Calculated properties

Crystal & Symmetry & Theory & Remark & Result & expt. \\
\hline
interface between Zr3Ga2 and aluminum phosphide (110) & - & r2SCAN with HSE06 band edges & this method failed its lab check & ΦBn 0.67 eV; ΦBp 1.59 eV & - \\
tantalum tetratelluride (100) with an osmium(0001) overlayer & - & r2SCAN+rVV10 & - & work of interfacial separation 1.49 J m⁻²; shortest interatomic distance across the interface 2.60 angstrom; interfacial contact potential 0.65 eV & - \\
In4Sn3O12(001) with a Pt2Te3(0001) overlayer & - & r2SCAN+rVV10 & - & shortest interatomic distance across the interface 2.79 angstrom; dipole-induced potential shift at the interface -0.60 eV & - \\
P-421m BaTe3(001) on Pbam PbZrO3(001) & - & r2SCAN+rVV10 & - & work of interfacial separation 0.44 J m⁻²; shortest interatomic distance across the interface 2.62 angstrom; dipole-induced potential shift at the interface 0.54 eV & - \\
interface between MgPd and zinc oxide (000-1) & - & r2SCAN with HSE06 band edges & this method failed its lab check & ΦBn 0.03 eV; ΦBp 2.47 eV & - \\
cubic silicon (Si) & Fd-3m & DFT-r2SCAN & a coarse k-mesh leaves it low & high-frequency dielectric constant 11.4 & Si (phase not stated): electronic permittivity 12 (n-type, from image-force lowering at Au contacts; same value as infrared optical (3-15 um), Schottky barrier photoelectric threshold) \\
gallium nitride/a-P0.9Tb0.1O2.4 interface & - & dielectric-dependent PBE0 & a learned potential made the glass; 4f levels left out & computed electronic band gap of the insulating layer 9.172 eV & - \\
Ba2Bi2O5(10-1) with an Y5Ge3(0001) overlayer & - & r2SCAN+rVV10 with HSE06 band edges & this method failed a lab check: a barrier's change between two metals on one substrate & ΦBn 0.06 eV; ΦBp 2.66 eV & - \\
MnSi on Si(001), with segregated Ba & - & r2SCAN with HSE06 band edges & this method failed its lab check & ΦBn 0.35 eV; ΦBp 0.77 eV & - \\
iridium(110) with a trinickel phosphide (110) overlayer & - & r2SCAN+rVV10 & - & work of interfacial separation 3.94 J m⁻²; shortest interatomic distance across the interface 2.26 angstrom; interfacial contact potential -0.17 eV & - \\
ScAlN2(110) [wurtzite (10-10)] with a neodymium monosulfide (100) overlayer & - & r2SCAN+rVV10 & - & shortest interatomic distance across the interface 2.45 angstrom; dipole-induced potential shift at the interface 0.15 eV & - \\
interface between ScIr and aluminum antimonide (110) & - & DFT-r2SCAN & - & interfacial energy σ 0.58 J m⁻² & - \\
Ga0.1875In0.8125P/InP0.6875As0.3125 heterojunction, strained to InP (110) & - & HSE06 + spin-orbit coupling & - & CBM of the second layer relative to the first layer -0.082 eV; VBM of the first layer relative to the second layer -0.184 eV; computed Eg(first layer) 1.310 eV; computed Eg(second layer) 1.043 eV & - \\
interface between tantalum disilicide and silicon(100), with Au segregated at the interface & - & DFT-r2SCAN & - & interfacial energy σ 1.48 J m⁻² & - \\
strontium zirconate/lanthanum scandate heterojunction, strained to SrZrO3 (001) & - & a dielectric-dependent hybrid + spin-orbit coupling & - & VBM of the first layer relative to the second layer -0.545 eV; computed Eg(first layer) 5.925 eV; computed Eg(second layer) 6.090 eV & - \\
zinc indium selenide (100) on top of K2MgH4(001) & - & r2SCAN+rVV10 with HSE06 band edges & - & VBM of the film relative to the substrate -1.68 eV; CBM of the film relative to the substrate -4.47 eV & - \\
scandium oxysulfide (0001) on top of lead selenide (100) & - & r2SCAN+rVV10 with HSE06 band edges & - & VBM of the film relative to the substrate -1.32 eV & - \\
Pnma SrZrO3(010) on P4mm BaTiO3(100) & - & r2SCAN+rVV10 with HSE06 band edges & - & VBM of the film relative to the substrate -0.48 eV; CBM of the film relative to the substrate 1.53 eV & - \\
LaGa0.5Lu0.5O3/Ca0.5Pb0.5ZrO3 on LaInO3(001) & - & a dielectric-dependent hybrid + spin-orbit coupling & - & VBM of the first layer relative to the second layer -0.659 eV; computed Eg(first layer) 6.408 eV; computed Eg(second layer) 4.360 eV & - \\
Bi0.5La0.5GaO3/yttrium scandate heterojunction, strained to Bi0.5La0.5GaO3 (001) & - & a dielectric-dependent hybrid + spin-orbit coupling & this method failed a lab check: barrier for electrons & CBM of the second layer relative to the first layer 2.115 eV & - \\
scandium tantalate (110) with a cubic copper(I) iodide (110) overlayer & - & r2SCAN+rVV10 & - & work of interfacial separation 0.33 J m⁻²; shortest interatomic distance across the interface 1.95 angstrom; dipole-induced potential shift at the interface 0.46 eV & - \\
I4/mcm Zr2Ni(211) on P-3m1 La2O2S(0001) & - & r2SCAN+rVV10 & - & shortest interatomic distance across the interface 2.08 angstrom; dipole-induced potential shift at the interface 1.83 eV & - \\
gallium nitride/a-Nb0.6Al0.4O2.1 interface & - & dielectric-dependent PBE0 & a learned potential made the glass & computed electronic band gap of the insulating layer 5.628 eV & - \\
film of CoPt on a-HfSiO4 & - & DFT-r2SCAN & a learned potential made the glass & Φm of the separated electrode 4.811 eV; work of adhesion Wad for rigid separation 0.898 J m⁻² & - \\